ωB97M-V/SMD//B3LYP-D4 predicts that the aqueous reaction H2O2 + H8OSi4 (SMILES O[SiH]1[SiH2][SiH2][SiH2]1) → H2O + H8O2Si4 (SMILES O[SiH]1O[SiH2][SiH2][SiH2]1) (undissociated molecules at 1 mol/L in pure water, no explicit solvent) (remark: checked against only a few measurements) has a free-energy change ΔG from reactants to products at 25 °C of -549.3 kJ/mol and a reaction energy (electronic, no ZPE or thermal corrections) of -568.9 kJ/mol.

ωB97M-V//PBE0-D3(BJ) gives the gas-phase reaction [Y(NCO)3]2 → 2 Y(NCO)3 (remark: not checked against measurements; the dimer is a loose pair) a ΔH_298K of dissociation of 238.2 kJ/mol, a Gibbs energy change on reaction at 298 K and 1 bar of 182 kJ/mol, a Gibbs energy change on reaction at 500 K and 1 bar of 143 kJ/mol and a Gibbs energy change on reaction at 700 K and 1 bar of 105 kJ/mol.

harmonic transition-state theory on r²SCAN+rVV10//rev-vdW-DF2 predicts that the reaction cyclo[CH2CH2CH2CHCH2CH2CHCH]* → cod* + H* on Si-terminated IrSi(011) (axes b < a < c) (cod: 1,5-cyclooctadiene) (remark: the same calculation in rev-vdW-DF2 missed its lab check on barriers) has a log10(k<sub>1</sub>/s⁻¹), forward step, T = 200 °C of 3.2, a log10(k<sub>1</sub>/s⁻¹), forward step, T = 300 °C of 4.9, a log10(k<sub>1</sub>/s⁻¹), forward step, T = 400 °C of 6.1 and a lg(k<sub>rev</sub>/s⁻¹) at 300 °C, site-normalised, unit coverages of 6.5.

optB88-vdW//r²SCAN+rVV10 gives the reaction O-H* + AlMe2(OiPr) → O-AlMe(OiPr)* + CH4 (AlMe2(OiPr) = isopropoxodimethylaluminium) on methylated amorphous SiO2 (a model of SiOCH), with 2.8 Si-CH3 and 1.4 OH per nm² (1.45 nm² cell) (remark: not checked against measurements; one patch of a glass that a learned potential made; the slab may have a lower form) a reaction energy to the adsorbed products, relative to the separated reactants of -2.64 eV, a reaction energy from the separated reactants to the separated products of -2.42 eV and a reaction energy for desorption of the gaseous product of 0.22 eV.